## V4Cr4Mo (#8)
DFT (r2SCAN) results
volume: 13 Å³ per atom

## Fe5CoPt4 (#47), Ni-on-Co substitution, 1-in-4 replacement
r²SCAN+rVV10 results
density of states within about 0.4 eV of the Fermi level: 0.649 states/eV per atom
spin polarisation near the Fermi level: -61.83 %
net spin moment of the cell: 75.18 μB
largest spin moment on one atom: 3.317 μB

## BaPdGe3 (#107), (100) facet, 6.8 Å thick layer
optB88-vdW results
work function: 3.7 eV

## Ta2PdS6 (#12), Fe-on-Pd substitution, 1-in-5 replacement
rVV10 results
substitution energy: 0.5 eV

## Zr6B2CS3 (P-1)
DFT (r2SCAN) results
density of states within about 0.4 eV of the Fermi level: 0.313 states/eV per atom

## Mg2MnBr6 (#162)
LAK results
remark: doubtful: it includes the strain energy of another functional's geometry
energy of formation: -1.7 eV per atom

## Rh5Te8 (P-3m1), Cl substituting for Te (3-fold site), 1 in 16
DFT (r2SCAN) results
density of states within about 0.4 eV of the Fermi level: 0.505 states/eV per atom

## PdCu4 (#12), (010) facet, 3.7 Å thick layer
mBEEF results
remark: doubtful: it includes the strain energy of another functional's geometry
surface energy: 1.5 J/m²

## CsCl-type TiRu, Y-on-Ti substitution, 1-in-16 replacement
HISS results
density of states within about 0.4 eV of the Fermi level: 0.132 states/eV per atom

## In7HgP4As4 (#1), near pair
r²SCAN+D3(BJ) results
remark: doubtful: the cell, or its vacuum, may be too small for this result
interaction energy of the pair (negative for attraction): -0.009 eV

## BaIrF6 (R-3m)
DFT (r2SCAN) results
largest spin moment on one atom: 0.573 μB

## Fe4Al3 (#139)
DFT-LDA results
density of states within about 0.2 eV of the Fermi level: 0.536 states/eV per atom
spin polarisation near the Fermi level: -10.24 %
largest spin moment on one atom: 2.374 μB

## Ca3Pd4Al4 (#121), neutral vacant Pd site, relative to the pure elements, supercell of 33 atoms
r²SCAN+D3(BJ) results
defect formation energy: 1.9 eV

## Hf2Sn2S7Se (#156), In-on-Sn substitution (next to 6 S), 1-in-6 replacement
rev-vdW-DF2 results
substitution energy: 0.8 eV

## Ti3IrRh2 (P4/mmm), Mg substituting for Ti (next to 4 Ir, 4 Rh and 4 Ti), 1 in 12
DFT (r2SCAN) results
substitution energy: 0.2 eV

## Mg2AgInS4 (#8), neutral vacant Mg site (site 2 of 2), 32-atom supercell
DFT (r2SCAN) results
remark: doubtful: the moment doesn't fit the electron count, so bands are partly filled on this k-mesh
net spin moment of the cell: 0.940 μB
largest spin moment on one atom: 0.225 μB